Computed values

Compound; Case; Method; Remark; O 1s XPS binding energy shift vs. the mean over O atoms in the defect-free film [eV]
low-density a-InGaZnO4 (ρ = 4.75 g/cm³); "O atom (neighbours In at 2.09 Å (which has 5 O), In at 2.12 Å (5 O), In at 2.15 Å (4 O); 2.46 Å from the defect) at an O vacancy (charge 0; the missing O was bonded to 3 In; nearest metals In at 1.7 Å, In at 1.9 Å, In at 2.0 Å, Zn at 3.1 Å and Zn at 3.4 Å)"; HSE06 ΔSCF on r²SCAN geometries; "not checked against measurements; a learned potential made the glass"; -0.78